{"formula": "LiZr3Ir4", "sg": "I4/mmm", "xc": "r2SCAN", "avg. Bader charge (Li) [e]": 0.86, "avg. Bader charge (Zr) [e]": 1.76, "avg. Bader charge (Ir) [e]": -1.53}
{"formula": "BaRe2O8 (barium perrhenate)", "sg": "P-3m1", "xc": "r2SCAN+rVV10", "formation energy from the elements [eV atom⁻¹]": -2.16}